Calculated properties

| formula | space group | functional | λ_dip (reflectance) [nm] | dip reflectance [%] |
|---|---|---|---|---|
| TiTaWRh | F-43m | r2SCAN meta-GGA | 700 | 56 |
| Ca2MgSi2 | P4/mbm | r2SCAN meta-GGA | 580 | 33 |
| Ir2Al9 | P21/c | r2SCAN meta-GGA | 560 | 54 |
| Ba2NiC2 | P-3m1 | r2SCAN meta-GGA | 690 | 33 |
| PbTaSe2 | P-6m2 | r2SCAN meta-GGA | 460 | 35 |
| Y2Ir3PdGa4 | P-4m2 | r2SCAN meta-GGA | 610 | 52 |
| YAg3Ga | Pmmn | r2SCAN meta-GGA | 610 | 48 |
| HfCuAgZn | F-43m | r2SCAN meta-GGA | 450 | 36 |
| W2Al | P-3m1 | r2SCAN meta-GGA | 740 | 40 |
| Li3AuGa2 | I41/amd | r2SCAN meta-GGA | 420 | 25 |
| BaSrGa2Si2 | P-3m1 | r2SCAN meta-GGA | 670 | 33 |
| AuHfN | R-3m | r2SCAN meta-GGA | 430 | 37 |
| Sr5Mg4Zn | P4/mmm | r2SCAN meta-GGA | 690 | 54 |
| SrPtSn2Ge | I4mm | r2SCAN meta-GGA | 690 | 53 |
| Nd2MgCu2 | P4/mbm | r2SCAN meta-GGA | 490 | 45 |
| Ba4Zn3Si5 | P-6m2 | r2SCAN meta-GGA | 390 | 33 |
| LaPt2B2C | I4/mmm | r2SCAN meta-GGA | 470 | 37 |
| Sc3Ru | Cmcm | r2SCAN meta-GGA | 480 | 48 |
| InGaRhS4 | Imma | r2SCAN meta-GGA | 720 | 21 |
| Hf3ZrSb2P2 | P3m1 | r2SCAN meta-GGA | 440 | 42 |
| LaRh3In2 | P6/mmm | r2SCAN meta-GGA | 600 | 53 |
| BaIn | Pmma | r2SCAN meta-GGA | 720 | 48 |
| Li3Cu2Ge2 | R-3m | r2SCAN meta-GGA | 510 | 34 |
| Zr2Ta3Fe | P6_3/mmc | r2SCAN meta-GGA | 420 | 51 |